Computed values

compound	symmetry	case	method	result
MgSnCTe	No. 160	-	PET-OMat-S (machine-learned potential)	B0 53 GPa
Zn₂CdS₃ (100) surface	No. 36	d_slab = 17.8 Å	HSE06@PBE	conduction band minimum below the vacuum level 3.8 eV